DFT results

r2SCAN+U run on KCoPdF6 (P1) finished: energy of formation = -2.13 eV per atom
DFT (r2SCAN) run on Lu3InO6 (Cmc21) finished: energy of formation = -3.28 eV per atom
DFT (r2SCAN) run on CdCN2 (R-3m) finished: energy of formation = -0.02 eV per atom
DFT-PBE run on BeCo₂Zr (Fm3̄m) finished: energy of formation = -0.24 eV per atom
r2SCAN+rVV10 run on IrCoFe₂ (Imm2) finished: energy of formation = -0.15 eV per atom
DFT (r2SCAN) run on FeMg₂SrH₈ (P3̄m1) finished: energy of formation = -0.43 eV per atom
r2SCAN+rVV10 run on Nb₆CsI₁₁ (P6₃22) finished: energy of formation = -0.72 eV per atom
r2SCAN+U run on Fe₂Li₃O₅ (P1̄) finished: energy of formation = -1.88 eV per atom